ZnCl2, ultrathin sheet, isotropic in-plane strain of -1% by r2SCAN+D3(BJ) -> electron affinity 2.75 eV